Calculated properties

crystal & system & method & remark & Hf IAO charge (ground state) [e] \\
\hline
non-crystalline HfO2 layer over a non-crystalline SiO2 underlayer & Hf atom (bonded to 1 H at 1.96 Å and 6 O at 2.00 to 2.42 Å; bonded to the added H; 0.4 Å into the amorphous HfO2 from the interface) at interstitial H (charge -1; 0.9 Å into the amorphous SiO2 from the interface) in a stack & HSE06 & one small model of the interface & 1.47 \\